First-principles data

* CO on dried a-SiO₂, free OH density 1.4 × 10¹⁴ cm⁻², with strained, exposed Si, coverage 0.69 per nm², intact: r²SCAN+rVV10 (remark: this method missed its lab check; one small patch, and a learned potential made the glass; the surface is metastable, as it has a lower form; at best metastable, as a reacted form is lower in r2SCAN+rVV10) E_ads (negative for stable adsorption) -0.26 eV
* Cu(CH₃N(CH₃)CHCH(CH₃)O)(dmap) + H₂ product channel of the gas-phase Cu(dmap)2 + H reaction, dmap: 1-dimethylamino-2-propoxide: PBE0-D3(BJ)//ωB97X-D3(BJ) (remark: the same calculation in ωB97M-V missed its lab check on activation energies) activation enthalpy at 298 K relative to the separated reactants on the singlet surface 8.4 kJ/mol
* non-crystalline InGaZnO₄ formed by cooling at 270 kelvin per picosecond, Zn atom (bonded to 4 O at 2.00 to 2.01 Å), defect-free, quenched sample 3: r²SCAN with semicore states (remark: such values missed their lab check; a learned potential made the glass) ⁶⁷Zn quadrupole coupling C_Q (eQV_zz/h) 17.0 MHz
* silicon (Si), Ge–vacancy pair, net spin 0 μB at charge +2 and 1 μB at charge +1: DD-r²SCAN (remark: such values missed their lab check) vertical PL energy, conduction band electron captured by the defect at q = +2 1.02 eV, vertical absorption energy for exciting a valence band electron to the defect at charge +2 0.13 eV
* pristine Mo(110) compared to a-TiO₂ with a surface OH density of 4.1 per nm², initial uptake of bis(cyclopentadienyl)dihydridomolybdenum with no inhibitor, precursor at 10 Pa: transition-state theory on rev-vdW-DF2//r²SCAN+rVV10 (no better than guessing on published processes) (remark: this method missed its lab check on sticking probabilities; first steps on ideal surfaces, not a film's selectivity; one patch of a glass that a learned potential made; this approach missed its lab check on selectivity; uptake on Mo(110) may be too high) log10 of the uptake rate ratio of Mo(110) to TiO₂ at 150 °C 6.1, log10 of the uptake rate ratio of Mo(110) to TiO₂ at 250 °C 5.7, log10 of the uptake rate ratio of Mo(110) to TiO₂ at 350 °C 5.3
* gold (Au) (space group Fm-3m, No. 225): RPBE on rescaled r²SCAN geometries (remark: not checked against measurements) area-normalised bulk conductance in the ballistic limit ([110] direction, 300 K) 0.873 ×10¹⁵ S/m²
* the second transition state in the aqueous cleavage of the Si-Cl bond of SiCl3-Cl by OH⁻, 3 further explicit waters, etchant at 1 mol/L, associative path; at this point: Si-Cl breaks: ωB97M-V/SMD//B3LYP-D4 Si–Cl(leaving group) Wiberg bond index 0.43, partial charge on the central Si from IAO population analysis 1.32 e, charge of the departing Cl atom in the intrinsic atomic orbital basis -0.59 e
* *CH₃CNHCH₃ → *CH₃CNHCH₂ + *H over Ir(111): harmonic transition-state theory on RPBE//rev-vdW-DF2 log10 of the forward rate constant in s⁻¹ at 200 °C 5.6, log10 of the forward rate constant in s⁻¹ at 300 °C 7.1, log10 of the forward rate constant in s⁻¹ at 400 °C 8.1, 300 °C reverse rate constant per site at unit coverages, log10(k/s⁻¹) 3.9
* the first transition state in the aqueous cleavage of the P-O bond of PO(OH)2-OSi(OH)3 (a cluster model of phosphosilicate glass) by water (helped by H3PO4), 3 further explicit waters, etchant at 1 mol/L, associative path; at this point: P-O forms and 2 H transfers: B3LYP-D4/C-PCM P-O bond distance (bond to the leaving group) 1.591 Å, magnitude of the imaginary vibrational frequency 618 1/cm, forming P–O bond distance 1.764 Å, angle between the incoming and leaving groups at the reaction center 86 deg
* Ru(0001) surface covered by disordered RuO₂ with 3.8 OH/nm² (Ru native-oxide model), MoOCl4 adsorbed, 1.57 nm² cell: r²SCAN+rVV10 (remark: not checked against measurements; includes a rearrangement of the surface; its electronic state is in doubt; one patch of a glass that a learned potential made) E_ads of the molecule (negative = bound) -2.56 eV
* interstitial N in a stack of amorphous HfO2 between TaN(001) electrodes with 4.8 more O per nm², 1.6 Å from the electrode's outer plane at interface 1, 8.0×10¹³ per cm²: LAK (remark: one site in one model; not checked against measurements) defect formation energy for electrons exchanged with the electrode Fermi level, with respect to N₂ molecules 0.09 eV
* (Mg, Mo)-codoped AlN in the rocksalt structure (12.5% and 4.17% of cation sites, respectively), stress-free, one quasi-random Al40Mg6Mo2N48 cell: DFT (PBEsol) (remark: the same calculation in r2SCAN+rVV10 missed its lab check) energy relative to the wurtzite phase 104.7 meV per formula unit